Simulation summary

Q: What does r²SCANh give for Bi6O3GeS5 (Cmme) (intermediate defect pair) (remark: doubtful: the moment doesn't fit the electron count, so bands are partly filled on this k-mesh)?
A: The calculated gap between the highest occupied and lowest unoccupied levels is 0.000 eV, the total spin moment per cell is 1 μ_B and the largest local spin magnetic moment μ_spin is 0.211 μ_B.

Q: What does HSE06 give for a film with its surfaces parallel to the (100) planes of Sc5GeS5 (thickness: approx. 11 Å, indexing: ordered cell, substitution: Y for outermost Sc)?
A: The DOS within ~0.2 eV of EF is 0.229 states/eV per atom.

Task: estimate the PBEsol result for the (10-10) surface of Ag2CrO2 (P-3m1) (7.6 Å film).
Answer: E_vac − EF 4.49 eV

Q: What does PET-OMat-S (machine-learned potential) give for SrMnNiGe2 (I-4m2)?
A: The G_Hill is 48.62 GPa, the VRH Young's modulus is 113.7 GPa, the elastic stiffness c11 is 143.5 GPa, the elastic stiffness c12 is 14.40 GPa, the elastic stiffness c13 is 33.78 GPa and the elastic stiffness c33 is 76.63 GPa.

Task: estimate the HSE06 result for YAu4Sn (P4/mmm).
Answer: calculated band-gap energy 0.00 eV

Task: estimate the LDA result for the V_Ga^{0} defect in GaAl7N8 (Amm2) (64-site supercell, all Δμ = 0 relative to the elemental phases) (remark: doubtful: it includes the strain energy of another functional's geometry).
Answer: energy of formation 6.27 eV

Task: estimate the r2SCAN result for the V_Ga^{0} defect (next to 2 Ga, 6 Zn and 4 Zr) in Zr2Zn3Ga3 (Pmmm) (32-atom simulation cell).
Answer: DOS within ~0.4 eV of EF 0.312 states/eV per atom

Task: estimate the HSE06 result for the v_V^{0} defect (site 2 of 7) in V13Pd3 (Amm2) (32-atom simulation cell).
Answer: DOS within ~0.4 eV of EF 0.718 states/eV per atom

Q: What does r2SCAN give for a neutral Zn vacancy (site 4 of 4) in YSc3Zn8 (P3m1) (36-atom cell)?
A: The mean outward relaxation of the nearest neighbours around the defect is -0.002 angstrom and the largest displacement of a host atom is 0.118 angstrom.

Q: What does PET-MAD-S 1.6 (machine-learned potential) give for RaBe2P2 (I4/mmm)?
A: The G_Hill is 40.03 GPa, the VRH Young's modulus is 98.84 GPa, the elastic stiffness c11 is 134.7 GPa, the elastic stiffness c12 is 15.18 GPa, the elastic stiffness c13 is 36.72 GPa and the elastic stiffness c33 is 111.8 GPa.

Q: What does HISS+SOC give for the (010) surface of K5AuCl4 (C2/m) (4.4 Å film)?
A: The calculated smallest direct gap is 4.107 eV.

Q: What does r²SCAN+rVV10 give for Te substituting for Se (site 6 of 6) in TiMo2Se6 (P3m1) (1 in 24)?
A: The energy of substitution is 0.69 eV.